At the PBEsol level, SrTi2GeO6 (space group P4/mmm) (at 6 GPa) shows a volume of 11 Å³/atom. At the PBE level, Nb$_2$TaTiN$_4$ (space group P2/m, monoclinic) (at 2.5 GPa) shows a lattice constant a of 5.332 Å, a lattice constant b of 3.084 Å, a lattice constant c of 5.373 Å, a density of 9.371 g/cm³ and a mean distance to the nearest neighbour of 2.159 Å. According to PBE, TiSnPb$_2$O$_6$ (space group P4/mmm, tetragonal) (remark: doubtful) has a mean electron effective mass of 0.72 m_e. At the rev-vdW-DF2 level, GeBi$_2$Sb$_2$Te$_7$ (space group P$\bar{3}$m1, trigonal) shows a calculated smallest direct gap of 0.245 eV.